First-principles data

When Ge on S's site in wurtzite CdS (P63mc) is calculated with r2SCAN+rVV10, the Bader charge on Ge for defect charge state q = +4 is 0.90 e, the Bader charge on Ge for defect charge state q = +2 is 0.51 e, the Bader charge on Ge for defect charge state q = +1 is -0.17 e, the Bader charge on Ge for defect charge state q = 0 is -0.33 e and the Bader charge on Ge for defect charge state q = -1 is -0.45 e. We ran r2SCAN+rVV10 on a neutral Ge atom on Ga's site in clean GaN(10-10) (1.32 nm² cell) (remark: the reference has a trapped carrier, so it depends on that one's depth) and found that its Bader charge of the Ge atom (in the top atomic layer) is 1.47 e, its Bader charge of the Ge atom (in the second atomic layer) is 2.10 e, its Bader charge of the Ge atom (in the third atomic layer) is 2.05 e, its Bader charge of the Ge atom (in the fourth atomic layer) is 2.07 e and its Bader charge of the Ge atom (in the sixth atomic layer) is 2.07 e. When Ge on the Ti site in cubic strontium titanate is calculated with r²SCAN, the Bader charge on Ge for defect charge state q = 0 is 2.55 e.